First-principles data

r2SCAN run on fcc Rh Σ9 (114)[11̄0] symmetrical tilt grain boundary containing W, boundary loaded with 0.82 solute atoms per nm² (remark: this method missed its lab check) finished: lowest segregation energy E_seg,min with respect to the most stable solute site in bulk Rh (negative if bound) = -0.18 eV